Task: estimate the harmonic transition-state theory on rev-vdW-DF2 result for cyclo[C(CHCH)CHCHCHCHCH]* + O* → cyclo[C(CHCH)CCHCHCHCH]* + OH* on Ru(101̄5) (remark: this method missed its lab check on barriers).
Answer: log10(k_f/s⁻¹) at 200 °C, per site at unit coverages -2.4, log10(k_f/s⁻¹) at 300 °C, per site at unit coverages 0.4, log10(k_f/s⁻¹) at 400 °C, per site at unit coverages 2.3 and lg(k_rev/s⁻¹) at 300 °C, site-normalised, unit coverages 2.1